Computed values

When LaBi3V4O16 (C222) is calculated with r2SCAN, the bulk modulus K is 121 GPa. When Li4CrO4 (Cmcm) is calculated with r²SCAN+U, the electron m* (∥ a) is 2.7 mₑ, the me* along c is 3.4 mₑ and the effective mass of electrons along the crystallographic b axis is 6.9 mₑ. We ran r²SCAN+U+rVV10 on CuV2F12 (P-1) and found that its average Bader volume of Cu is 8.7 Å³, its average Bader volume of V is 5.8 Å³ and its average Bader volume of F is 13.3 Å³. We ran r2SCAN on Ti2Fe2Ir2ZnAl (P-4m2) and found that its volume scaling exponent of the magnetic moment is 4.56 and its bulk modulus (K) is 190 GPa. When Y3Mg2Ag (P4/mmm) is calculated with r2SCAN, the Vzz at the Mg nucleus is 0.20 ×10²¹ V/m², the EFG asymmetry parameter η at the Mg site is 0.00, the Mg NQCC (absolute value) is 0.951 MHz, the highest NQR transition frequency for Mg is 0.285 MHz, the Vzz at the Ag nucleus is -3.35 ×10²¹ V/m² and the EFG asymmetry parameter η at the Ag site is 0.00. We ran r2SCAN on Pt2PdSi (Cmcm) and found that its stiffness coefficient c44 is 38.2 GPa, its stiffness coefficient c55 is 80.2 GPa and its stiffness coefficient c66 is 51.8 GPa. When Ba2BiAlS5 (Cmc21) is calculated with r²SCAN+rVV10 shifted to the HSE06 gap, the optical absorption edge at 1 μm⁻¹ (direct transitions only) is 3.04 eV, the calculated energy difference ΔE (absorption onset minus band gap) is 0.26 eV, the optical absorption edge at 10 μm⁻¹ (direct transitions only) is 3.68 eV, the α at 589 nm (direct transitions only) is 0.00 per μm and the η_max of an ideal 0.5 μm thick solar cell (direct transitions only) is 3.8 %. We ran r2SCAN on Cs2K4Mg2O5 (C2/m) and found that its mh* (9° from a) is 16 mₑ, its effective hole mass parallel to b is 18 mₑ and its hole mass 9° off the ab-plane normal is 29 mₑ. When C6H4O2NI (P21) is calculated with HSE06, the calculated E_gap is 3.13 eV. When CaCr2P2 (I4/mmm) is calculated with r2SCAN, the Re εr at 633 nm wavelength is 4.6 and the Im(ε) at 633 nm is 12. When Sc8InS4 (I4/m) is calculated with r2SCAN, the density of states at the Fermi energy is 0.38 per eV per atom. We ran HSE06 on C12H15NO (P21) and found that its calculated E_gap is 5.07 eV.